Task: estimate the r2SCAN-D4//ωB97X-D3(BJ) result for the protonolysis reaction SiCl3OCH3(g) + CH3OH(g) → SiCl2(OCH3)2(g) + HCl(g).
Answer: heat of reaction ΔH at 298 K -27.3 kJ/mol

Task: estimate the ωB97M-V//ωB97X-D3(BJ) result for the metathesis reaction TaH3Cl2 + AlH3 → TaH4Cl + AlH2Cl in the gas phase (remark: not checked against measurements).
Answer: heat of reaction ΔH at 298 K 39.8 kJ/mol, Gibbs free energy of reaction at 100 °C and 1 bar 32.3 kJ/mol, Gibbs free energy of reaction at 200 °C and 1 bar 30.1 kJ/mol, Gibbs free energy of reaction at 300 °C and 1 bar 27.8 kJ/mol and Gibbs free energy of reaction at 400 °C and 1 bar 25.5 kJ/mol